Computed values

B2GP-PLYP-D3(BJ)//ωB97X-D3(BJ) run on gas-phase dissociative ionization e⁻ + Ir(thd)(CO) → Ir(CO)⁺ + thd + 2 e⁻, thd: 2,2,6,6-tetramethyl-3,5-heptanedionato (remark: not checked against measurements) finished: thermochemical threshold energy at 0 K = 12.60 eV
ωB97M-V//ωB97X-D3(BJ) run on gas-phase reaction e + VF₄ → VF₃ + F⁺ + 2e (remark: not checked against measurements; a structure keeps a stray imaginary mode) finished: thermochemical threshold energy at 0 K = 21.95 eV
PBE0-D3(BJ)//ωB97X-D3(BJ) run on gas-phase ion-pair formation e⁻ + SiMe(NH2) → Si(NH2)⁺ + CH3⁻ + e⁻ (remark: not checked against measurements) finished: thermochemical threshold energy at 0 K = 10.05 eV
PBE0-D3(BJ)//ωB97X-D3(BJ) run on the gas-phase dissociative electron attachment e⁻ + SbMe2(NHMe) → SbMe2 + NHMe⁻ (remark: not checked against measurements) finished: thermochemical threshold energy at 0 K = 2.11 eV
CCSD(T)//ωB97X-D3(BJ) run on the gas-phase dissociative electron attachment e⁻ + LaFCl2 → LaCl2⁻ + F (remark: not checked against measurements) finished: thermochemical threshold energy at 0 K = 5.35 eV
CCSD(T)//ωB97X-D3(BJ) run on gas-phase ion-pair formation e⁻ + MgCpH → MgCp⁺ + H⁻ + e⁻ (remark: not checked against measurements) finished: thermochemical threshold energy at 0 K = 8.87 eV
PBE0-D3(BJ)//ωB97X-D3(BJ) run on gas-phase dissociative ionization e⁻ + HfCl3(acac) → HfCl3⁺ + acac + 2 e⁻, acac: acetylacetonato (remark: not checked against measurements) finished: thermochemical threshold energy at 0 K = 13.22 eV
B2GP-PLYP-D3(BJ)//ωB97X-D3(BJ) run on dissociative attachment of a free electron to CoF₂Cl (gas phase, products CoF₂⁻ and Cl) (remark: not checked against measurements; spin-contaminated) finished: thermochemical threshold energy at 0 K = 0.04 eV
B2GP-PLYP-D3(BJ)//ωB97X-D3(BJ) run on gas-phase dissociative electron attachment e⁻ + AsHMe → AsMe⁻ + H (remark: not checked against measurements) finished: thermochemical threshold energy at 0 K = 2.15 eV
ωB97M-V//ωB97X-D3(BJ) run on the gas-phase dissociative electron attachment e⁻ + CH3CHF2 → CHF2⁻ + CH3, parent molecule: 1,1-difluoroethane (remark: not checked against measurements) finished: thermochemical threshold energy at 0 K = 3.39 eV
ωB97M-V//ωB97X-D3(BJ) run on the gas-phase ion-pair formation e⁻ + Ge(NH2) → Ge⁺ + NH2⁻ + e⁻ (remark: not checked against measurements) finished: thermochemical threshold energy at 0 K = 10.61 eV
r2SCAN-D4//ωB97X-D3(BJ) run on gas-phase ion-pair formation e⁻ + SiMeI2 → SiMeI⁺ + I⁻ + e⁻ (remark: not checked against measurements) finished: thermochemical threshold energy at 0 K = 7.24 eV
ωB97M-V//ωB97X-D3(BJ) run on the gas-phase dissociative electron attachment e⁻ + InMe2(SiMe3) → InMe2⁻ + SiMe3 (remark: not checked against measurements) finished: thermochemical threshold energy at 0 K = 1.48 eV
CCSD(T)//ωB97X-D3(BJ) run on process PbF(g) + e⁻ → Pb(g) + F⁺(g) + 2e⁻ (remark: not checked against measurements; an atom's spin-orbit lowering may be too small) finished: thermochemical threshold energy at 0 K = 21.44 eV
B2GP-PLYP-D3(BJ)//ωB97X-D3(BJ) run on the gas-phase dissociative electron attachment e⁻ + GaH2(OiPr) → GaH(OiPr) + H⁻ (remark: not checked against measurements) finished: thermochemical threshold energy at 0 K = 2.80 eV
PBE0-D3(BJ)//ωB97X-D3(BJ) run on the gas-phase dissociative electron attachment e⁻ + WH2F4 → WH2F3⁻ + F (remark: not checked against measurements; a ground state's spin is unsure) finished: thermochemical threshold energy at 0 K = 2.73 eV
r2SCAN-D4//ωB97X-D3(BJ) run on gas-phase dissociative electron attachment e⁻ + MeNHNH2 → N2H3 + CH3⁻, parent molecule: methylhydrazine (remark: not checked against measurements) finished: thermochemical threshold energy at 0 K = 2.52 eV
PBE0-D3(BJ)//ωB97X-D3(BJ) run on the gas-phase ion-pair formation e⁻ + CS → C⁻ + S⁺ + e⁻ (remark: not checked against measurements) finished: thermochemical threshold energy at 0 K = 16.20 eV
r2SCAN-D4//ωB97X-D3(BJ) run on gas-phase dissociative ionization e⁻ + InMe2(NSi2H6) → InMe(NSi2H6)⁺ + CH3 + 2 e⁻ (remark: not checked against measurements) finished: thermochemical threshold energy at 0 K = 8.83 eV
B2GP-PLYP-D3(BJ)//ωB97X-D3(BJ) run on gas-phase dissociative ionization e⁻ + TaCl2(OMe) → TaCl2⁺ + OCH3 + 2 e⁻ (remark: not checked against measurements) finished: thermochemical threshold energy at 0 K = 12.89 eV
r2SCAN-D4//ωB97X-D3(BJ) run on gas-phase dissociative ionization e⁻ + TeH(SiMe3) → TeH⁺ + SiMe3 + 2 e⁻ (remark: not checked against measurements) finished: thermochemical threshold energy at 0 K = 11.84 eV
PBE0-D3(BJ)//ωB97X-D3(BJ) run on the gas-phase dissociative ionization e⁻ + (CF3)2CHOH → (CF3)2COH⁺ + H + 2 e⁻, parent molecule: hexafluoroisopropanol finished: thermochemical threshold energy at 0 K = 12.65 eV
CCSD(T)//ωB97X-D3(BJ) run on gas-phase dissociative ionization e⁻ + AlMe3(PH3) → AlMe2(PH3) + CH3⁺ + 2 e⁻ (remark: not checked against measurements) finished: thermochemical threshold energy at 0 K = 13.35 eV
r2SCAN-D4//ωB97X-D3(BJ) run on gas-phase reaction e + (SiCl₃)₂O → SiCl₃OSiCl₂ + Cl⁺ + 2e, parent molecule: hexachlorodisiloxane (remark: not checked against measurements) finished: thermochemical threshold energy at 0 K = 17.71 eV
r2SCAN-D4//ωB97X-D3(BJ) run on gas-phase electron–HfHF₃ collision process yielding the HfHF₂⁺ fragment ion, a neutral F atom and 2 free electrons (remark: not checked against measurements) finished: thermochemical threshold energy at 0 K = 14.83 eV
ωB97M-V//ωB97X-D3(BJ) run on gas-phase dissociative electron attachment e⁻ + CoMe(CO)4 → CoMe(CO)3⁻ + CO (remark: not checked against measurements; the double hybrid and the other functionals disagree) finished: thermochemical threshold energy at 0 K = -0.40 eV
CCSD(T)//ωB97X-D3(BJ) run on electron-induced fragmentation of a free In(O₂CH)₂ molecule into In(O₂CH) + O₂CH⁺ + 2e⁻ with the ion in a rearranged structure (remark: not checked against measurements) finished: thermochemical threshold energy at 0 K = 9.70 eV
ωB97M-V//ωB97X-D3(BJ) run on gas-phase dissociative ionization e⁻ + ZrMe → Zr⁺ + CH3 + 2 e⁻ (remark: not checked against measurements; a ground state's spin is unsure; an atom's spin-orbit lowering may be too small) finished: thermochemical threshold energy at 0 K = 9.16 eV
r2SCAN-D4//ωB97X-D3(BJ) run on dissociative attachment of a free electron to SnOI (gas phase, products SnO⁻ and I) (remark: not checked against measurements) finished: thermochemical threshold energy at 0 K = 0.21 eV
B2GP-PLYP-D3(BJ)//ωB97X-D3(BJ) run on non-resonant production of the fragment ion pair Sn⁺ + CF₃⁻ by electron impact on gaseous Sn(CF₃) (remark: not checked against measurements) finished: thermochemical threshold energy at 0 K = 7.67 eV
B2GP-PLYP-D3(BJ)//ωB97X-D3(BJ) run on PF₃⁻ formation from Cr(PF₃)₃ by gas-phase DEA with loss of neutral Cr(PF₃)₂ (remark: not checked against measurements; a ground state's spin is unsure; spin-contaminated) finished: thermochemical threshold energy at 0 K = 1.56 eV
PBE0-D3(BJ)//ωB97X-D3(BJ) run on gas-phase dissociative ionization e⁻ + GeH3(iBu) → GeH3⁺ + iBu + 2 e⁻ (remark: not checked against measurements) finished: thermochemical threshold energy at 0 K = 11.11 eV